Computed values

r2SCAN+rVV10 predicts that the reaction SiH3Cl(g) → SiH3* + Cl* (dissociative adsorption) at two neighbouring top atoms (bare Si and bare Si) on otherwise H-covered 4H-SiC(0001) (0.98 nm² cell) has a r(Si-Si), bond formed, in the product geometry of 2.40 Å and a Cl–Si distance for the bond formed in the reaction, in the product of 2.08 Å.

r²SCAN gives an O atom (bonded to 1 In, 1 Ga and 1 Zn; 3.00 Å from the defect) at an O vacancy holding two H (charge +2; as one H on metal and a hydroxyl; the missing O was bonded to 2 In and 1 Zn; nearest metals In at 2.0 Å, Zn at 2.5 Å, Zn at 2.8 Å, Zn at 3.7 Å and Ga at 4.0 Å) in low-density a-InGaZnO₄ (ρ = 4.75 g/cm³) (remark: not checked against measurements; a learned potential made the glass; includes a lasting rearrangement of the glass; without the cell's charged background, about 0.2 eV higher per unit of positive charge; with the core hole its sign may differ) an initial-state O 1s core-level binding energy shift relative to the O average in the defect-free film of 0.25 eV and an O 1s binding energy shift in the initial-state approximation, relative to the same atom without the defect of -0.14 eV.

HSE06 gives yttrium at a substitutional site (Y_{C}) in cubic carbon in Fd-3m (in its lowest form at each charge) a ΔE^f (q = -1, EF = Ev, hydrostatic, ΔV/V0 = -1.5%) of 765 meV, a ΔE^f (q = -1, EF = Ev, hydrostatic, ΔV/V0 = +1.5%) of -751 meV, a formation energy shift for q = -1 at EF = EV under -2% in-plane biaxial strain on (001), energetically preferred orientation of 1618 meV, a formation energy shift for q = -1 at EF = EV under +2% in-plane biaxial strain on (001), energetically preferred orientation of -2043 meV, a strain-induced shift in formation energy for the lowest-energy defect orientation, uniaxial stress along [110], -1% strain, q = -1, EF = E_VBM of 353 meV and a strain-induced shift in formation energy for the lowest-energy defect orientation, uniaxial stress along [110], +1% strain, q = -1, EF = E_VBM of -528 meV.

r2SCAN+rVV10//rev-vdW-DF2 gives the N-transfer step from adsorbed HCN to the Ru(10-15) surface, HCN* → CH* + N* (remark: not checked against measurements) a ΔrE for separately adsorbed species of -0.53 eV.

RPBE on r2SCAN geometries gives interstitial copper diffusion in cubic niobium in Im-3m (remark: not checked against measurements; activation energies built on it missed their lab check) a migration barrier in all three dimensions of 0.04 eV.

DD-r2SCAN predicts that Mo on Ge's site in rutile GeO2 in P42/mnm (in its lowest form at each charge) (remark: not checked against measurements) has a V_rel (q = +1, EF = VBM) of 5.3 Å^3 and a relaxation volume of the defect with charge +1, electron chemical potential at the CBM of 13.7 Å^3.

PBEsol predicts that the indium impurity atom on the (111) facet of cubic copper in Fm-3m (unreconstructed, with the B step (close-packed, with a triangular microfacet), on the vicinal (332) surface with terraces 11.7 Å wide, one In per 7.6 Å of step, with In in place of a step-edge Cu atom) (remark: converged only to about 0.04 eV) has a work-function shift Δφ with respect to the clean surface of 0.01 eV.

rev-vdW-DF2 predicts that HCOOH adsorbed on the clean NiSi(010) surface, indexed in the Pnma setting with b shortest (coverage 0.89 per nm², intact) (remark: the thin slab distorts; the surface is metastable, as it has a lower form) has a shortest O-Si bond length between adsorbate and surface of 1.70 Å.

rev-vdW-DF2//r2SCAN+rVV10 gives (1-ethyl-1,4-cyclohexadiene)(ethylbenzene)ruthenium adsorbed on a full inhibitor layer of acetic acid (bound by AcOH + OH* → C2H3O2* + H2O; 0.7 per nm²) on methylated amorphous SiO₂ as a model for SiOCH, with 2.8 Si–CH₃ nm⁻² and 1.4 OH nm⁻² (1.45 nm² cell) (remark: not checked against measurements; crowded by its periodic images; one patch of a glass that a learned potential made; the slab may have a lower form) an adsorption energy for molecular (undissociated) adsorption, negative if favourable of -0.73 eV.

r2SCAN-D4/SMD//B3LYP-D4 gives the aqueous oxidation of the Ge-H bond of GeH(GeH3)2-H (a cluster model of germanium) by H2O2 with NH3 (3 further explicit waters, etchant at 1 mol/L, its parts already together, one-step oxidation) (remark: this method missed its lab check) a reactant-complex free energy at 25 °C, referenced to the free reactants of 24.0 kJ/mol, a Gibbs energy of the transition state relative to the separated reactants (Ge-O forms, H-O forms, Ge-H breaks, O-O breaks and H transfer, 25 °C) of 91.6 kJ/mol and a ΔGPC relative to isolated reactants (T = 25 °C) of -329.6 kJ/mol.

ωB97X-D3(BJ) predicts that gaseous AlMe3(SMe2) (name: (dimethyl sulfide)trimethylaluminium) has a center–ligand internuclear distance R(Al–C) of 1.973 Å, a distance between the aluminum and sulfur atoms of 2.469 Å, a smallest ∠(C–Al–C) of 117 degrees, a largest C–Al–C bond angle of 119 degrees, a minimum C-Al-S angle of 98 degrees and a largest C–Al–S bond angle of 102 degrees.

scalar-relativistic r2SCAN predicts that the O + Mg system (two neutral atoms in free space) (lowest electronic state found, positive if the Mg end is positive) has a dipole moment at a separation of 1.3 Å of 4.05 D, a dipole moment at a separation of 1.4 Å of 4.90 D and a dipole moment at a separation of 1.5 Å of 5.43 D.

PBEsol gives rutile-phase TiO₂ with 4 substitutional Si on the Ti sublattice per 8-formula-unit supercell (one quasi-random cell, stress-free, space group Cm, the ideal rutile cell's axes a ≤ b) (remark: not checked against measurements) an a of 4.408 Å, a unit cell parameter b of 4.408 Å, a unit-cell edge length c of 2.818 Å, a unit-cell volume per formula unit (V/Z) of 27.37 Å^3 and a maximum angular distortion of the unit cell from 90° of 0.4 degrees.

HSE06-D3(BJ) on r2SCAN+rVV10 geometries predicts that one Cl2 molecule on free-standing monolayer h-BN with a four-atom hole (one N and its three neighbours) whose 6 rim atoms are replaced by O (at the transition state for passing through) has a calculated HOMO–LUMO gap at the Γ point in a periodic sheet of 68 atoms of 4.22 eV.

r2SCAN+rVV10 predicts that MoO2Br2 adsorbed on a full inhibitor layer of (dimethylamino)trimethylsilane (bound by SiMe3(NMe2) + H* → SiC3H9* + C2H7N; 2.7 per nm²), less one molecule per cell, on amorphous Al₂O₃ surface bearing 7.2 OH groups per nm² (1.11 nm² cell) (remark: not checked against measurements; one patch of a glass that a learned potential made; the slab has a lower form) has an adsorption energy for molecular (undissociated) adsorption, negative if favourable of -1.42 eV.

PBEsol ΔSCF on r2SCAN+rVV10 geometries predicts that the (10-10) surface of AlN with one NH₂ group bound to each outermost aluminum atom and one hydrogen atom to each outermost nitrogen atom (remark: its lab check passed, but had no case like this; its calibration, in a metal, may not carry over) has a bulk-like Al 2p3/2 binding energy at about 6 Å depth (vacuum-level reference, calibrated using one measured line) of 77.21 eV.